Calculated properties

With HSE06+D3, we obtain for a 2D sheet of rhombohedral Sb2S2Te (R-3m) (2-layer stack) a cleaving energy of 0.23 J/m^2.
With HISS, we obtain for the (101) facet of tetragonal YGa6 (P4/nbm) (4.6 Å thick film) a calculated E_gap of 0.00 eV.
Calculations on a sheet of Nb3Se2 (I4/mmm) (3 layers) with HSE06+D3(BJ) (remark: doubtful) yield a work function φ of 3.98 eV.
With PET-OMat-S (machine-learned potential), we obtain for triclinic Gd2Co2B3C (P1) a shear modulus (VRH average) of 57.21 GPa, a VRH Young's modulus of 151.0 GPa, a maximum phonon frequency at Γ (simulation cell) of 1124 cm-1, an E_mix (ref. GdCoC2 and GdCoB2, both Cc) of -10.34 meV per atom, a VRH Poisson's ratio of 0.320 and a v_L (polycrystal) of 5.420 km s⁻¹.
With MEAM (force field), we obtain for triclinic Mn3Fe6Co4Ni2 (P-1) a cell volume per atom of 11.6 Å³/atom.
Calculations on rhombohedral TiNi3Si8 (R-3m) with GGA-PBEsol yield a C33 of 243.8 GPa, a C44 of 65.67 GPa and a VRH Poisson's ratio of 0.328.
With r²SCAN, we obtain for a neutral Ir vacancy defect (site 3 of 3) in orthorhombic La4Ir3Cu (Pmm2) (32-atom simulation cell) a largest host-atom relaxation distance of 0.170 Å.
Calculations on the (10-10) facet of hexagonal La3RhIn3Sn2 (P-62m) (19.9 Å thick film) with MGGAC yield a work function φ of 3.32 eV.
Calculations on a neutral H interstitial in La2Y3LuO9 (P3m1) (45-atom cell, from the pure elements) with MACE-MPA-0+D3(BJ) (machine-learned potential) yield an energy of formation of 0.08 eV.
With GGA-PBEsol, we obtain for the (100) surface of Mg3WRh4 (I4/mmm) (6.5 Å film) a N(E) within ~0.2 eV of E_F of 0.593 states/eV per atom.
Calculations on a neutral Pd-on-Ca antisite in Ca2Pd4InSb3 (P-4m2) (30-atom cell) with HSEsol yield a N(E) within ~0.4 eV of E_F of 0.403 states/eV per atom.
With HISS+SOC, we obtain for monoclinic Ta4Pt4Si3Ge (Pm) a N(E) within ~0.4 eV of E_F of 0.354 states/eV per atom.